First-principles data

Compound & Symmetry & System & Theory & Remark & Mean electron effective mass [electron masses] \\
\hline
AsCaO$_3$ & Fm$\bar{3}$m, #225 & - & SCAN & - & 0.23 \\
Bi4OSe4Te & Cm & - & PBE+D3(BJ) & doubtful: the gap is so narrow that the bands may be inverted & 0.24 \\
AgGaAsCl & I212121 & - & GGA-PBE & - & 0.10 \\
Mg2CdZnS4 & P3m1 & on the lattice of Mg2CdZnSe4 & GGA-PBEsol & - & 0.18 \\
ordered Mg$_{0.4}$Zn$_{0.6}$S & R3m, #160 & +1.5% isotropic strain within the (0001) plane & GGA-PBE & - & 0.20 \\
Pt$_2$S$_6$Sn & P$\bar{3}$1m, #162 & -2% isotropic strain within the (0001) plane & GLLB-SC & doubtful & 0.66 \\
MgO$_4$SnZn & Imma, #74 & +1% isotropic strain within the (001) plane & GGA-PBEsol & - & 0.27 \\
NaNbO$_6$Sb$_2$ & P4mm, #99 & - & optB86b-vdW & - & 0.56 \\